Simulation summary

The (311) face of L12 CrPt$_3$ (Pm$\bar{3}$m, no. 221) (3.5 Å film) was studied in HISS, where its calculated band gap equals 0.00 eV.

Within HSE03, a potassium substitutional on barium in double perovskite Ba$_2$CdReO$_6$ (1 in 8) is found to have a mean density of states in a window of roughly ±0.4 eV centred on E$_F$ of 0.118 states/eV per atom, a spin polarization P close to the Fermi level of 99.02 %, a M$_{tot}$ per cell of 3 μ_B and a maximum spin magnetic moment on a single atom of 0.398 μ_B.

Within PBEsol, an indium substitutional on calcium in sodalite-type tetracalcium trialuminate (1 in 8) is found to have an energy of substitution of 4.55 eV.

tetragonal Pd$_4$Ag$_3$Te (I4/mmm, no. 139) was studied in PBEsol, where its mean density of states in a window of roughly ±0.4 eV centred on E$_F$ equals 0.447 states/eV per atom.

Within HSE06, the (11-20) surface of RbLiPbCl6 (P312) (13.2 Å film) is found to have a surface formation energy of 0.19 J m⁻².

Within PET-MAD-S 1.6 (machine-learned potential), monoclinic Zr$_4$N$_5$ (C2/m, no. 12) is found to have a G$_{Hill}$ of 118.5 GPa, a modulus of elasticity (Hill average) of 298.4 GPa, a ν (Hill average) of 0.259, an aggregate compressional wave velocity V$_P$ of 7.758 km/s, a S-wave velocity of the polycrystalline material of 4.427 km/s and a Debye temperature (elastic) of 618.7 K.

HfTiS2Se2 (C2/m) was studied in rVV10, where its bulk modulus B$_0$ equals 38 GPa.

The (110) surface plane of L21 TmPd2Sn (slab thickness = 4.7 Å) was studied in PBEsol+SOC, where its net magnetic moment μ equals 0.28 μB/atom.

A neutral palladium vacancy defect (site 5 of 5) in tetragonal TiPd$_{14}$Sn (P4/mmm, no. 123) (32-atom cell, from the pure elements) was studied in SevenNet-0 (machine-learned potential), where its defect formation energy equals 1.08 eV.

Within r2SCAN+SOC, a neutral gold self-interstitial in orthorhombic Ba$_6$Au$_2$Al (Fmmm, no. 69) (27-atom cell) is found to have a mean density of states in a window of roughly ±0.4 eV centred on E$_F$ of 0.820 states/eV per atom.

Within r2SCAN+SOC, tetragonal In$_4$Ga$_3$AlSe$_8$ (P$\bar{4}$2m, no. 111) is found to have a mean density of states in a window of roughly ±0.4 eV centred on E$_F$ of 0.118 states/eV per atom.

The (100) face of monoclinic Ba$_2$SbSnP (P2$_1$/m, no. 11) (14.7 Å film) was studied in N12-SX, where its ionization potential (IP) equals 2.80 eV.

Within r2SCAN, Fe substituting for Co (next to 6 Co, 3 Cu and 5 Ti) in Ti3Co4Cu (R-3m) (1 in 16) is found to have a mean density of states in a window of roughly ±0.4 eV centred on E$_F$ of 0.676 states/eV per atom.

A neutral calcium vacancy defect (11-fold site) in tetragonal Ca$_4$Ni$_3$Bi$_8$ (P$\bar{4}$m2, no. 115) (30-atom cell) was studied in HSE06, where its mean density of states in a window of roughly ±0.4 eV centred on E$_F$ equals 0.461 states/eV per atom.

Within OFR2, a mercury substitutional on zinc in orthorhombic CdZnGeO$_4$ (Imma, no. 74) (1 in 4) (remark: doubtful: it includes the strain energy of another functional's geometry) is found to have an energy of substitution of 2.88 eV.

Within rev-vdW-DF2, an aluminum substitutional on indium in chalcopyrite AIS (I$\bar{4}$2d, no. 122) (1 in 8) (remark: doubtful: it includes the strain energy of another functional's geometry) is found to have an energy of substitution of -1.47 eV.

Within r2SCAN, Ti2InN (R3m) is found to have a mean density of states in a window of roughly ±0.4 eV centred on E$_F$ of 0.504 states/eV per atom.

Ta substituting for Sc (next to 3 N) in Sc8CN3 (R-3m) (1 in 16) was studied in LDA, where its mean density of states in a window of roughly ±0.4 eV centred on E$_F$ equals 0.700 states/eV per atom.

Within r2SCAN, trigonal Sc$_2$Pt$_3$Sn (P$\bar{3}$m1, no. 164) is found to have a lattice parameter a of 4.627 Å and a unit-cell parameter c of 11.53 Å.

trigonal Ni$_2$Au$_3$CuSn$_6$ (P$\bar{3}$m1, no. 164) was studied in HSE12s, where its mean density of states in a window of roughly ±0.4 eV centred on E$_F$ equals 0.324 states/eV per atom.

The (010) surface of BaCu2P4 (Fddd) (12.6 Å film) was studied in PBEsol, where its mean density of states in a window of roughly ±0.2 eV centred on E$_F$ equals 0.151 states/eV per atom.

Within PBEsol, tetragonal Hf$_2$TaIr (P4/mmm, no. 123) is found to have a mean density of states in a window of roughly ±0.4 eV centred on E$_F$ of 0.842 states/eV per atom.

A (0001) film of Ir$_4$Co (about 11 Å thick ({111} on the underlying cubic axes), with Pt for the outermost Ir) was studied in MS1, where its WF equals 5.73 eV.

K3NaH4S4 (P1) was studied in DD-r2SCANH, where its optical transition energy (median) equals 11.26 eV.

monoclinic SnGeTe$_2$S$_2$ (C2, no. 5) was studied in PET-MAD-S 1.6+D3(BJ) (machine-learned potential), where its highest Γ-point phonon frequency of the simulation cell equals 361.0 cm-1 and its energy relative to the composition-weighted average of SnGeS$_4$ and SnGeTe$_4$ in their I$\bar{4}$ forms equals 11.24 meV per atom.

A neutral Te vacancy in a sheet of Li2TeI6 (63-atom cell) was studied in HSE06, where its M$_{tot}$ per cell equals 2 μ_B and its maximum spin magnetic moment on a single atom equals 0.242 μ_B.

The (101) face of tetragonal La$_2$NiGa$_{10}$ (I4/mmm, no. 139) (12.7 Å film) was studied in vdW-DF3-opt1, where its calculated band gap equals 0.00 eV.

Within r2SCAN, the (10$\bar{1}$1) face of hexagonal BaFe$_2$H$_6$ (P6/mmm, no. 191) (12.3 Å film) is found to have a net magnetic moment μ of 0.57 μB/atom.

rhombohedral Ag$_5$PdAl$_9$ (R3, no. 146) was studied in PET-MAD-S 1.6 (machine-learned potential), where its S-wave velocity of the polycrystalline material equals 2.573 km/s and its Debye temperature (elastic) equals 331.4 K.

W3MoN4 (Pmn21) was studied in PBEsol, where its formation energy equals -0.35 eV per atom.

The (010) surface of Sr2IrGa2 (C2/m) (6.5 Å film) was studied in r2SCAN, where its surface formation energy equals 0.86 J m⁻².

Within r2SCAN+SOC, a neutral platinum vacancy defect (next to 10 Cu and 2 Pt) in triclinic Pt$_3$Cu$_7$ (P$\bar{1}$, no. 2) (30-atom cell, Pt-rich) (remark: doubtful: it includes the strain energy of another functional's geometry) is found to have a defect formation energy of 1.60 eV.